Formula, Space group, Method, Enthalpy of formation [eV atom⁻¹]
Nb2GaSb3, P-4m2, PBEsol, -0.3
Hg2Ge2N3As, C2, PBEsol, 0.3
LaOTi, P4/nmm, HSE06, -1.9
Cd3S2Se, C2/c, PBEsol, -0.5
Pt2GeSi, Fm-3m, SCAN+rVV10, -0.2
Ge4PbS2Se3, R3m, HSE06, -0.2
iron diboride, Pmmn, PBEsol, -0.3
BeK2P2Rb2, R-3m, TM, -0.4